Computed values

According to MACE-MPA-0+D3(BJ) (machine-learned potential), a (100) slab of CuNaTe<sub>3</sub>Zr (#62) (14.7 Å film) has a surface energy γ of 0.4 J m⁻².
According to PET-OMat-S (machine-learned potential), the (010) surface of RbCo3O6 (C2/m) (12.6 Å film) has a surface energy γ of 0.9 J m⁻².
At the WC level, a (110) slab of Cu<sub>2</sub>Y<sub>3</sub>Zn<sub>4</sub> (#12) (7.9 Å film) (remark: doubtful: it includes the strain energy of another functional's geometry) shows a surface energy γ of 1.4 J m⁻².
According to TM, a (11-20) slab of CaHSbZn (#166) (6.5 Å film) (remark: doubtful: it includes the strain energy of another functional's geometry) has a surface energy γ of 0.6 J m⁻².
At the HSE06 level, the (100) surface of MnFeHfSi2 (I-4m2) (7.4 Å film) (remark: doubtful: it includes the strain energy of another functional's geometry) shows a surface energy γ of 2.3 J m⁻².
At the LDA level, the (101) surface of TlAlPo2 (I4/mcm) (8.1 Å film) shows a surface energy γ of 0.5 J m⁻².
According to HISS, a (100) slab of CaGa<sub>2</sub>Ni<sub>2</sub> (#129) (6.2 Å film) (remark: doubtful: it includes the strain energy of another functional's geometry) has a surface energy γ of 1.2 J m⁻².
At the r2SCAN+rVV10 level, a (110) slab of Ga<sub>2</sub>O<sub>7</sub>V<sub>2</sub> (#12) (14.6 Å film) shows a surface energy γ of 0.9 J m⁻².